Computed values

## CoSi₂ (Fm3̄m), fluorite-type structure, in uniaxial strain normal to (100), lateral lattice held
DFT-PBEsol results
remark: not checked against measurements; in r2SCAN an instability sets in before the peak
ideal strength under uniaxial strain (first maximum of the true stress): 37.5 GPa
critical engineering strain ε_c at peak tensile stress: 48 %

## Mo (Im3̄m), uniaxial deformation normal to the (110) planes, Poisson effect suppressed
DFT-r2SCAN results
remark: not checked against measurements; in r2SCAN an instability sets in before the peak
ideal strength under uniaxial strain (first maximum of the true stress): 46.2 GPa
critical engineering strain ε_c at peak tensile stress: 27 %
ideal strength σ_max normalised to the longitudinal elastic modulus: 0.108

## RuAl (Pm3̄m), uniaxial deformation normal to the (111) planes, Poisson effect suppressed
RPBE results
remark: not checked against measurements; in r2SCAN an instability sets in before the peak
ideal strength under uniaxial strain (first maximum of the true stress): 28.3 GPa
critical engineering strain ε_c at peak tensile stress: 33 %

## AlN (P63mc), wurtzite structure, in uniaxial strain normal to (0001), lateral lattice held
DFT-PBEsol results
remark: not checked against measurements
ideal strength under uniaxial strain (first maximum of the true stress): 39.6 GPa
critical engineering strain ε_c at peak tensile stress: 15.9 %

## Si₃N₄ (P6₃/m), beta-Si₃N₄ lattice, one-dimensional strain perpendicular to the (112̄0) planes, laterally clamped
RPBE results
remark: not checked against measurements
ideal strength under uniaxial strain (first maximum of the true stress): 49.9 GPa
critical engineering strain ε_c at peak tensile stress: 19.3 %

## WSi2 (I4/mmm), C11b structure, in uniaxial strain normal to (110), lateral lattice held
DFT-r2SCAN results
remark: not checked against measurements; in r2SCAN an instability sets in before the peak
ideal strength under uniaxial strain (first maximum of the true stress): 43.0 GPa
critical engineering strain ε_c at peak tensile stress: 21 %
ideal strength σ_max normalised to the longitudinal elastic modulus: 0.085

## InP (F4̄3m), uniaxial deformation normal to the (110) planes, Poisson effect suppressed
HSE06 on r²SCAN geometries results
remark: not checked against measurements
estimated ideal uniaxial strength with fixed lateral dimensions (stress at the r2SCAN peak strain): 13.9 GPa

## Al (Fm3̄m), uniaxial deformation normal to the (111) planes, Poisson effect suppressed
RPBE results
remark: not checked against measurements; in r2SCAN an instability sets in before the peak
ideal strength under uniaxial strain (first maximum of the true stress): 10.5 GPa
critical engineering strain ε_c at peak tensile stress: 27 %

## LiNbO₃ (R3c), LiNbO₃-type phase, uniaxially strained normal to (101̄0), no Poisson relaxation
HSE06 on r²SCAN geometries results
remark: not checked against measurements; the functionals may not fail in the same way
estimated ideal uniaxial strength with fixed lateral dimensions (stress at the r2SCAN peak strain): 8.77 GPa

## GaAs (F4̄3m), uniaxial deformation normal to the (110) planes, Poisson effect suppressed
RPBE results
remark: not checked against measurements
ideal strength under uniaxial strain (first maximum of the true stress): 11.2 GPa
critical engineering strain ε_c at peak tensile stress: 24 %

## GaN (P6₃mc), wurtzite, uniaxial strain perpendicular to the (0001) plane, in-plane lattice parameters fixed
DFT-PBEsol results
remark: not checked against measurements
ideal strength under uniaxial strain (first maximum of the true stress): 32.3 GPa
critical engineering strain ε_c at peak tensile stress: 13.3 %

## Ge (Fd3̄m), uniaxial deformation normal to the (100) planes, Poisson effect suppressed
DFT-r2SCAN results
remark: not checked against measurements
ideal strength under uniaxial strain (first maximum of the true stress): 18.3 GPa
critical engineering strain ε_c at peak tensile stress: 30 %
ideal strength σ_max normalised to the longitudinal elastic modulus: 0.147